Cu₂CoSiO₅ (space group C2/m) by r2SCAN+U -> free path beyond which half of the heat is carried at 300 K by the Boltzmann equation in r2SCAN+U 63.0 nm, share of the heat-carrying phonons' scattering that is by four-phonon collisions at 300 K by the Boltzmann equation in r2SCAN+U 11.8 %
Mn₂FeWO₆ (space group P1) by r2SCAN+U -> free path beyond which half of the heat is carried at 300 K by the Boltzmann equation in r2SCAN+U 28.9 nm, share of the heat-carrying phonons' scattering that is by four-phonon collisions at 300 K by the Boltzmann equation in r2SCAN+U 8.1 %
CaCuF₄ (space group I4/mcm) by r2SCAN+U -> free path beyond which half of the heat is carried at 300 K by the Boltzmann equation in r2SCAN+U 26.4 nm, share of the heat-carrying phonons' scattering that is by four-phonon collisions at 300 K by the Boltzmann equation in r2SCAN+U 11.8 %
BiFeO₄ (space group I4₁md) by r2SCAN+U -> free path beyond which half of the heat is carried at 300 K by the Boltzmann equation in r2SCAN+U 49.4 nm, share of the heat-carrying phonons' scattering that is by four-phonon collisions at 300 K by the Boltzmann equation in r2SCAN+U 3.8 %
PdVO₃ (space group P-1) by r2SCAN+U -> free path beyond which half of the heat is carried at 300 K by the Boltzmann equation in r2SCAN+U 62.8 nm, share of the heat-carrying phonons' scattering that is by four-phonon collisions at 300 K by the Boltzmann equation in r2SCAN+U 5.3 %
O'3-NaNiO2 (space group C2/m) by r2SCAN+U -> free path beyond which half of the heat is carried at 300 K by the Boltzmann equation in r2SCAN+U 18.6 nm, share of the heat-carrying phonons' scattering that is by four-phonon collisions at 300 K by the Boltzmann equation in r2SCAN+U 7.8 %
Mg2CoV2O8 (space group Cmce) by r2SCAN+U -> free path beyond which half of the heat is carried at 300 K by the Boltzmann equation in r2SCAN+U 46.4 nm, share of the heat-carrying phonons' scattering that is by four-phonon collisions at 300 K by the Boltzmann equation in r2SCAN+U 4.0 %
2H-AgFeO₂ by r2SCAN+U -> free path beyond which half of the heat is carried at 300 K by the Boltzmann equation in r2SCAN+U 58.2 nm, share of the heat-carrying phonons' scattering that is by four-phonon collisions at 300 K by the Boltzmann equation in r2SCAN+U 15.4 %